First-principles data

- HfAgF6 (Fm-3m): r2SCAN meta-GGA mean atomic volume 18 Å³ per atom
- manganese cobalt telluride (MnCo4Te6) (R-3): HSE06 hybrid DFT (remark: not the ground state; doubtful) mean atomic volume 21 Å³ per atom